At the PBE+D3(BJ) level, W3MoSe4Te4 in Pmm2 shows a calculated direct band gap of 0.852 eV.